Computed values

crystal  symmetry  functional  longitudinal elastic wave velocity of the polycrystalline aggregate [km s⁻¹]  polycrystalline shear wave velocity vs [km s⁻¹]  elastic Debye temperature [K]
SrGeTeO6  P312, #149  r2SCAN, from the elastic constants  5.97  3.27  445
SnNiY  Pnma, #62  r2SCAN, from the elastic constants  4.69  2.55  310
RuMg2O4  P4122, #91  r2SCAN, from the elastic constants  7.35  3.79  568
marcasite-type FeP2  Pnnm  r2SCAN, from the elastic constants  8.94  5.72  798
Zn2CaN2  P-3m1, #164  r2SCAN, from the elastic constants  6.88  4.09  583